First-principles data

compound & space group & case & method & remark & result \\
\hline
wurtzite aluminum nitride & P6$_3$mc, No. 186 & calcium–hydrogen complex (Ca$_{Al}$–H$_{i}$), charge +1, spin 1/2, about C1 symmetry, nucleus: Al with 4 N at 1.85 to 1.91 Å, 1.91 Å from the atom with the most spin & HSE & - & ²⁷Al quadrupolar coupling constant 6.48 MHz; asymmetry parameter η 0.72; ∫(ρ↑ − ρ↓) dV over the atom's Voronoi cell -0.004 electrons; s-orbital spin population in the atom's PAW sphere -0.003 electrons; N$_p$↑ − N$_p$↓ in the atom's PAW sphere -0.006 electrons; integrated d spin density inside the atomic PAW sphere 0.003 electrons \\
α-Al2O3 & R-3c & Ir on Al's site, charge -2, spin 1, about C3 symmetry, nucleus: Al with 6 O at 1.78 to 2.00 Å, 3.63 Å from the atom with the most spin, mean of 3 alike & HSE & this charge is never the stable one & ²⁷Al quadrupolar coupling constant -6.81 MHz; asymmetry parameter η 0.38; ∫(ρ↑ − ρ↓) dV over the atom's Voronoi cell 0.002 electrons; N$_p$↑ − N$_p$↓ in the atom's PAW sphere 0.001 electrons; integrated d spin density inside the atomic PAW sphere 0.001 electrons \\